InSbTe$_{3}$ (space group R3m), sheet, 3 layers / PBEsol+D3(BJ) (remark: doubtful) / vacuum work function: 4.60 eV
NiFe (11$\bar{2}$0) (space group R$\bar{3}$m), 7.4 Å film / GGA-PBEsol / vacuum work function: 4.35 eV
chalcopyrite zinc tin arsenide (110), 6.2 Å film / GGA-PBEsol / vacuum work function: 4.91 eV
MoSn$_{2}$ (0001) (space group P6$_{2}$22), 12.3 Å film / HSEsol / vacuum work function: 3.97 eV
Ba$_{2}$SrPt$_{3}$Sb$_{3}$ (10$\bar{1}$0) (space group R32), 4.5 Å film / r²SCAN / vacuum work function: 3.15 eV
NbS$_{2}$ (niobium disulfide) (space group P4$_{2}$/mnm), (001)-oriented surface, 9.9 Å film / GGA-PBEsol / vacuum work function: 4.94 eV
TaC (tantalum carbide), (001) film, about 11 Å thick, with V for the outermost Ta / GGA-PBE / vacuum work function: 4.28 eV
rock-salt hafnium nitride (001) (space group Fm$\bar{3}$m), 9.0 Å film / GGA-PBE / vacuum work function: 2.06 eV [experimental value: HfN (Fm-3m): work function 3.7 eV]
Mo, (001) film, about 11 Å thick, with Ti for the outermost Mo / GGA-PBEsol / vacuum work function: 3.41 eV
ordered In$_{0.5}$Ga$_{0.5}$P (11$\bar{2}$0) (space group R$\bar{3}$m), 7.5 Å film / DFT-LDA / vacuum work function: 4.97 eV
AuCuSn$_{2}$ (10$\bar{1}$0) (space group P$\bar{3}$m1), 11.0 Å film / GGA-PBEsol / vacuum work function: 4.40 eV
Ti$_{2}$Co$_{2}$NiSi$_{4}$ (11$\bar{2}$0) (space group P3m1), 7.5 Å film / GGA-PBEsol / vacuum work function: 4.35 eV
C49-titanium disilicide (001), 5.3 Å film / GGA-PBEsol / vacuum work function: 4.50 eV [experimental value: TiSi2 (Fddd): work function 3.95 eV]
NaTl-type LiZn (111), 7.0 Å film / GGA-PBEsol / vacuum work function: 2.90 eV
CoAs (space group Pnma), (001) surface, 5.9 Å film / GGA-PBE / vacuum work function: 4.86 eV
Ti$_{2}$GaSeS$_{2}$ (100) (space group C2), 7.1 Å film / GGA-PBEsol / vacuum work function: 3.85 eV
IrPt (100) (space group C2/m), 4.5 Å film / rev-vdW-DF2 / vacuum work function: 5.82 eV
Ru2Co3Si5 (space group P4/mmm), (110) surface, 8.1 Å film / GGA-PBEsol / vacuum work function: 4.80 eV
Ti$_{2}$Co$_{4}$AgAl (100) (space group Cmmm), 9.1 Å film / GGA-PBE / vacuum work function: 4.18 eV
TaMo$_{3}$N$_{4}$ (10$\bar{1}$0) (space group P$\bar{3}$m1), 7.4 Å film / WC / vacuum work function: 4.42 eV
NiAgCu$_{2}$ (100) (space group I$\bar{4}$m2), 5.5 Å film / GGA-PBEsol / vacuum work function: 4.81 eV
ZrWC$_{2}$ (11$\bar{2}$0) (space group P$\bar{6}$m2), 7.7 Å film / GGA-PBEsol / vacuum work function: 3.90 eV
Co (cobalt), (111) film, about 8 Å thick, with Ru for the outermost Co / GGA-PBEsol / vacuum work function: 5.34 eV
Pb$_{4}$SnSeTe$_{4}$ (100) (space group Imm2), 6.9 Å film / GGA-PBE (remark: doubtful) / vacuum work function: 4.33 eV